[SCAN] MnS (P63/mmc, #194), on the lattice of MnSe (remark: doubtful: it relaxed to a cell whose proportions differ from the given one's by over 8%): calculated band gap = 0.80 eV
[GGA-PBEsol] La3Pd3As4 (I-43d, #220): calculated band gap = 0.00 eV
[GGA-PBE] NbWS4, 2D slab, +2.4% biaxial strain in its plane: calculated band gap = 0.00 eV
[GGA-PBEsol] C3Si (P-4m2, #115), +2% biaxial strain in the (001) plane: calculated band gap = 1.49 eV
[PW91] In3PAsSb (Cm, #8), +1.2% biaxial strain in the (100) plane: calculated band gap = 0.00 eV
[PBE+D3] Mg3ZnS4 (Cmmm, #65): calculated band gap = 1.25 eV
[GGA-PBEsol] MnSnNAs (P3m1, #156): calculated band gap = 0.00 eV
[PBE+D3(BJ)] MgZnO2 (Cmmm, #65): calculated band gap = 2.05 eV; vs experimental value: Mg0.5Zn0.5O (alloy): band gap 4.5 eV (film, metastable solid solution)